Calculated properties

Calculations on a freestanding sheet of ordered W0.5Mo0.5S1.5Se0.5 in No. 6 (N = 2 layers) with PBE+D3(BJ) yield an energy of cleavage of 0.58 J m⁻². With WC, we obtain for the (010) surface of W3Mo2Si10 in Fmmm (7.8 Å film) (remark: doubtful) a N(E) within ~0.2 eV of EF of 0.597 states/eV per atom. With GGA-PBE, we obtain for SnIn2Mg in No. 65 a mass per unit volume of 5.988 g/cm³, a mean nearest-neighbour distance of 3.245 Å, a cell length a of 6.490 Å, a lattice parameter b of 9.485 Å, a c of 3.357 Å and an average nearest-neighbor distance around In (CN = 12) of 3.319 Å. With PET-MAD-S 1.6 (machine-learned potential), we obtain for a neutral V_Si center in MnP-type PtSi (32-site supercell, μ_Pt at the Pt-rich limit) an energy of formation of -0.49 eV. Calculations on a Fe_Si center (site 1 of 2) in ordered Ge0.25Si0.75O2 in No. 71 (1 of 9 replaced) with vdW-DF-cx yield a total spin moment per cell of 2 Bohr magnetons and a maximum local spin moment of 1.536 Bohr magnetons. With RPBE+D3, we obtain for a freestanding sheet of BiSbTe3 in No. 160 (N = 3 layers) a calculated energy gap of 0.41 eV. With GGA-PBEsol, we obtain for AgNaO2 in No. 12 a cell length a of 6.462 Å, a lattice parameter b of 2.976 Å, a c of 6.224 Å, a mass per unit volume of 5.203 g/cm³, a mean nearest-neighbour distance of 2.098 Å and a lattice angle β of the conventional cell of 119.7 degrees. With MACE-MPA-0+D3(BJ) (machine-learned potential), we obtain for ordered Cd0.5Hg0.5Se0.5Te0.5 in No. 160 a ΔEf of -0.31 eV atom⁻¹.